| Crystal | Case | Method | Remark | Result |
|---|---|---|---|---|
| an O vacancy near the interface of SiO2 on Si(001) | 0.1 Å into the Si from interface 1, total charge 0, reaction: Si-Si + HF → Si-F + H-Si | HSE | one path at one site in one model; not checked against measurements | energy of the reaction-path starting point relative to the neutral site and HF at infinite separation -0.26 eV; apparent activation energy relative to the separated neutral site and gas-phase HF 1.34 eV; EFS relative to neutral site + HF(g) -0.67 eV |
| near-interfacial oxygen vacancy in the Si₄O₅N₂/Si(001) system | 1.9 Å into the amorphous Si4O5N2 from interface 1, total charge 0, reaction: Si-Si + HF → Si-F + H-Si | r²SCAN | one path at one site in one model; not checked against measurements | energy of the reaction-path starting point relative to the neutral site and HF at infinite separation 0.27 eV; apparent activation energy relative to the separated neutral site and gas-phase HF 0.88 eV; EFS relative to neutral site + HF(g) -1.33 eV |
| intact Si–O bond close to the SiO₂/polar-face 4H-SiC interface in model 3 | 0.2 Å into the amorphous SiO2 from interface 1, the Si face, (0001), of 4H-SiC against SiO2, total charge 0, reaction: Si-O + HF → Si-F + H-O | r²SCAN | one path at one site in one model; not checked against measurements | energy of the reaction-path starting point relative to the neutral site and HF at infinite separation -0.19 eV; apparent activation energy relative to the separated neutral site and gas-phase HF 0.56 eV; EFS relative to neutral site + HF(g) -1.04 eV |
| O vacancy in the interfacial region of orthorhombic Hf₀.₅Zr₀.₅O₂(100) on amorphous SiO₂ | 1.8 Å into the amorphous SiO2 from interface 1, total charge 0, reaction: Si-Si + HF → Si-F + H-Si | r2SCAN+rVV10 | one path at one site in one model; an end point may not be fully relaxed; may include a change elsewhere in the stack; not checked against measurements | energy of the reaction-path starting point relative to the neutral site and HF at infinite separation -0.70 eV; apparent activation energy relative to the separated neutral site and gas-phase HF 0.97 eV |
| normal near-interface Hf-O bond in the o-HfO₂(100) on a-SiO₂ system | 0.6 Å into the orthorhombic HfO2 from interface 1, total charge 0, reaction: Hf-O + HF → Hf-F + H-O | HISS | one path at one site in one model; not checked against measurements | energy of the reaction-path starting point relative to the neutral site and HF at infinite separation -0.32 eV; apparent activation energy relative to the separated neutral site and gas-phase HF -0.01 eV; EFS relative to neutral site + HF(g) -0.61 eV |
| normal Si–O bond near the interface of SiO₂ on Si₀.₅Ge₀.₅(001) with its lattice strained to that of Si | 0.8 Å into the amorphous SiO2 from interface 1, total charge 0, reaction: Si-O + HF → Si-F + H-O | RPBE | one path at one site in one model; an end point may not be fully relaxed; not checked against measurements | energy of the reaction-path starting point relative to the neutral site and HF at infinite separation 0.38 eV; apparent activation energy relative to the separated neutral site and gas-phase HF 2.00 eV; EFS relative to neutral site + HF(g) 1.68 eV |
| vacant O site near the interface of SiO₂ on both polar faces of GaN | 6.1 Å into the amorphous SiO2 from interface 1, the Ga face, (0001), of GaN against SiO2, total charge 0, reaction: Si-Si + HF → Si-F + H-Si | RPBE | one path at one site in one model; may include a change elsewhere in the stack; not checked against measurements | energy of the reaction-path starting point relative to the neutral site and HF at infinite separation 0.27 eV; apparent activation energy relative to the separated neutral site and gas-phase HF 1.47 eV; EFS relative to neutral site + HF(g) -2.42 eV |